Calculated properties

r2SCAN run on CuRu3Ti4 in #47, lattice parameters set to Ti4Co3Cu values finished: softest optical mode frequency at q = 0 (negative if unstable) = 78.72 cm-1
r2SCAN run on CNb2Zn in #194 finished: ρ = 7.522 g/cc, average nearest-neighbour interatomic distance = 2.345 angstrom, lattice parameter a = 3.137 angstrom, c-axis lattice parameter = 13.63 angstrom, Zn-site bond length averaged over the 12 nearest neighbours = 2.994 angstrom
PBEsol on HSE06 bands + SOC run on AlN in Fm-3m, +1.6% uniaxial strain along [111] finished: directionally averaged electron mobility at 300 K = 702.3 cm²/Vs, electron mobility along the stress direction at 300 K = 855.5 cm²/Vs, average electron mobility perpendicular to the stress at 300 K = 625.7 cm²/Vs, one-third of the trace of the hole mobility tensor at 300 K = 91.08 cm²/Vs, hole mobility along the stress direction at 300 K = 32.89 cm²/Vs, mean hole mobility transverse to the applied stress at 300 K = 120.2 cm²/Vs; vs expt.: unstrained AlN (P63mc): electron mobility = 426 cm²/(V s); unstrained AlN (wurtzite, P63mc): hole mobility = 14 cm²/(V s) (highest value)
r2SCAN run on Cu3ORbSe in #156 finished: electron effective mass m* = 0.49 m0
rev-vdW-DF2 run on As4BGaSb2 in #156 finished: average volume per atom = 25.4 Å³/atom
rev-vdW-DF2 run on HfNa2Rb2Te4 in #21 finished: calculated min. direct gap = 1.825 eV
PBEsol+DMFT run on Pd2TiZn3 in #99 finished: largest lasting magnetic moment of any d shell in the paramagnetic regime = 0.504 μB, largest unscreened (instantaneous) d-shell local moment = 1.764 μB, quasiparticle mass renormalisation = 1.401
r2SCAN+rVV10 run on CrS6V2 in #162 finished: magnetization M = 0.45 Bohr magnetons per atom
r2SCAN run on P2ScTi in #166, under 5 GPa pressure finished: volumetric strain = -3.762 %
PBEsol run on AgCu4Ti in #216 finished: directionally averaged bare plasma frequency = 3.563 eV, direction-averaged resistivity scaling figure of merit (ρ0λ) = 10.31 10⁻¹⁶ Ω m², ν_VRH = 0.305, polycrystalline longitudinal sound velocity = 5.369 km/s, transverse sound velocity vt of the polycrystalline aggregate = 2.845 km/s, Debye temperature (elastic) = 403.1 K
optB88-vdW run on PdAl2 in Fm-3m, +3.6% biaxial strain in the (001) plane finished: softest optical mode frequency at q = 0 (negative if unstable) = 195.3 cm-1
PBEsol run on In2MgN4Si in #121 finished: formation energy from the elements = -0.59 eV atom⁻¹
r2SCAN run on Cs2NaGaH6 in Fm-3m, on the lattice of Cs2NaInH6 finished: average nearest-neighbour interatomic distance = 2.162 angstrom, Ga-site bond length averaged over the 6 nearest neighbours = 1.813 angstrom
r2SCAN run on CoFeGeV in #216 finished: formation energy from the elements = -0.20 eV atom⁻¹
r2SCAN+rVV10 run on AuPd5Ta4 in #65 finished: average volume per atom = 15.9 Å³/atom
r2SCANh run on HfSiO4 (hafnium silicate) in #141 finished: calculated band gap = 6.96 eV; vs expt.: HfSiO4 (amorphous): band gap = 6.0 eV
PET-OMat-S (machine-learned potential) run on Br6Rb2Zr in #225 finished: average volume per atom = 37.1 Å³/atom
PET-OMAD-S+D3(BJ) (machine-learned potential) run on BiGa3In3P5 in #8 finished: G_VRH = 27.69 GPa, isotropic Young's modulus in the Voigt–Reuss–Hill (VRH) scheme = 73.06 GPa, largest normal-mode wavenumber at the simulation cell's Brillouin-zone center = 363.8 cm-1, ν_VRH = 0.319, polycrystalline longitudinal sound velocity = 4.403 km/s, transverse sound velocity vt of the polycrystalline aggregate = 2.270 km/s
r2SCAN run on Ga2InN4Y in #156 finished: softest optical mode frequency at q = 0 (negative if unstable) = 54.07 cm-1, direction-averaged lattice contribution to the thermal conductivity at 300 K = 28.39 W/(m·K), phonon thermal conductivity perpendicular to the c-axis at 300 K = 34.91 W/(m·K), c-axis lattice thermal conductivity at 300 K = 15.36 W/(m·K), isotopically pure lattice thermal conductivity κ_pure at 300 K, averaged over x, y and z = 29.00 W/(m·K)
SCAN+rVV10 run on NiRe2O8 (nickel perrhenate) in #164, +2% (0001) biaxial strain finished: largest single-site spin moment (m_max) = 1.714 μB, E_strain = 3.621 meV/atom, mean in-plane normal stress in the tension-positive convention = 1.819 GPa
r2SCAN run on ScAlO3 (scandium aluminate) in #148 (remark: without LO-TO splitting) finished: maximum zone-center phonon frequency (no LO-TO splitting) = 709 cm-1
evGW@r2SCAN run on MgSe2Te2Zn3 in #156, -2.4% (0001) biaxial strain finished: calculated min. direct gap = 2.246 eV
PBEsol run on GaHf2Zn in #123 finished: direction-averaged resistivity scaling figure of merit (ρ0λ) = 11.58 10⁻¹⁶ Ω m², product of resistivity and electron mean free path in the ab plane = 8.962 10⁻¹⁶ Ω m², ν_VRH = 0.316, polycrystalline longitudinal sound velocity = 4.018 km/s, transverse sound velocity vt of the polycrystalline aggregate = 2.083 km/s, Debye temperature (elastic) = 267.6 K
r2SCAN run on rock-salt calcium oxide, +1.6% (111) biaxial strain finished: lattice parameter a = 4.832 angstrom, ρ = 3.304 g/cc, average nearest-neighbour interatomic distance = 2.416 angstrom, shortest center-to-vertex distance in the O coordination polyhedron = 2.416 angstrom, distance from oxygen to the furthest atom in its first coordination sphere = 2.416 angstrom, ε⊥ (normal to the (111) plane) = -0.920 %; vs expt.: unstrained CaO (cF8, Fm-3m): a = 4.8 Å; unstrained CaO (cubic, Fm-3m): density = 3.34 g/cm³ (298 K)